Crystal	Symmetry	System	Theory	Remark	Result
PbHgTe2	R3m, rhombohedral	2D slab, 1-layer-thick film	SCAN	-	direction-averaged hole mass mh (harmonic mean) 0.071 m0
cubic barium stannate	Pm-3m, cubic	-	DFT (PBEsol)	doubtful	direction-averaged hole mass mh (harmonic mean) 0.966 m0
GeSb2Se4	R3m, rhombohedral	-	PBE+D2	doubtful: the gap is so narrow that the bands may be inverted	direction-averaged hole mass mh (harmonic mean) 0.148 m0
tetradymite (Bi2Te2S)	R-3m, rhombohedral	-	r2SCAN meta-GGA	-	direction-averaged hole mass mh (harmonic mean) 0.198 m0
Ca4PSbO	I4mm, tetragonal	-	DFT-LDA	-	direction-averaged hole mass mh (harmonic mean) 0.305 m0; Hill-averaged shear modulus GH 41.48 GPa; isotropic Young's modulus in the Voigt–Reuss–Hill (VRH) scheme 101.4 GPa; C11 134.2 GPa; C12 31.97 GPa
LiAgTa2O6	R32, rhombohedral	-	r2SCAN meta-GGA	-	direction-averaged hole mass mh (harmonic mean) 1.920 m0; Hill-averaged shear modulus GH 80.86 GPa; isotropic Young's modulus in the Voigt–Reuss–Hill (VRH) scheme 208.4 GPa; highest zone-center phonon frequency of the computed cell 917.1 cm^-1; Poisson's ratio (Voigt–Reuss–Hill average) 0.289; polycrystalline P-wave velocity 5.732 km/s
TlBiSeTe	R3m, rhombohedral	-	optB88-vdW	doubtful: the gap is so narrow that the bands may be inverted	direction-averaged hole mass mh (harmonic mean) 0.114 m0
ordered GaAl0.5In0.5O3	R3, rhombohedral	-	DFT-LDA	doubtful	direction-averaged hole mass mh (harmonic mean) 1.459 m0
ordered Ba0.5Sr0.5ZrO3	Imm2, orthorhombic	-	DFT (PBEsol)	doubtful	direction-averaged hole mass mh (harmonic mean) 2.463 m0
ordered W0.75Mo0.25S2	Cm, monoclinic	2D slab, 1-layer-thick film	DFT-LDA	doubtful	direction-averaged hole mass mh (harmonic mean) 0.460 m0
ScAl3O6	R3	-	DFT (PBE)	doubtful	direction-averaged hole mass mh (harmonic mean) 1.035 m0
CaNi2O4	I41/a	-	DFT (PBE)	-	direction-averaged hole mass mh (harmonic mean) 2.506 m0; maximum atom-resolved spin moment 0.707 μ_B
KAgCu6O4	R-3m	-	mBJ	-	direction-averaged hole mass mh (harmonic mean) 0.935 m0
CdZn2TeSe2	P3m1	-	DFT (PBE)	-	direction-averaged hole mass mh (harmonic mean) 0.163 m0; mixing energy relative to CdZn2Se3 and CdZn2Te3 in the P3m1 structure 11.65 meV/atom
ZrSnSSe3	Cm, monoclinic	2D slab, 2L	PBE+D3(BJ)	-	direction-averaged hole mass mh (harmonic mean) 0.297 m0
W2MoS4Se2	-	2D slab	r2SCAN meta-GGA	-	direction-averaged hole mass mh (harmonic mean) 0.459 m0